Simulation summary

formula & symmetry & system & method & remark & density of states within about 0.4 eV of the Fermi level [states/eV per atom] \\
\hline
Ag5 Cu4 & P31m, #157 & neutral Cu on the Ag site (CuAg) (next to 6 Ag and 6 Cu), 27-atom cell & HISS & doubtful & 0.248 \\
Au1 Ir2 Zn3 & Cmmm, #65 & - & DFT (r2SCAN) & - & 0.210 \\